Calculated properties

transition-state theory on ωB97M-V//r2SCAN+rVV10 predicts that the reaction O-Ga(NMe2)2* + H → O-Ga(NMe2)* + HNMe2 (ligand's removal by a hydrogen atom; following O-H* + Ga(NMe2)3 → O-Ga(NMe2)2* + HNMe2; the grafted Ga is bonded to one O and one OH of the surface) on α-cristobalite SiO2(101) with 4.9 single silanols per nm² (1.63 nm² cell) (remark: not checked against measurements; the saddle may be that of another motion) has a log10 of the reaction rate per free site in s⁻¹ from the gas at 1 Torr and 100 °C of 2.7, a log10 of the reaction rate per free site in s⁻¹ from the gas at 1 Torr and 200 °C of 3.3, a log10 of the reaction rate per free site in s⁻¹ from the gas at 1 Torr and 300 °C of 3.7 and a log10 of the reaction rate per free site in s⁻¹ from the gas at 1 Torr and 400 °C of 3.9.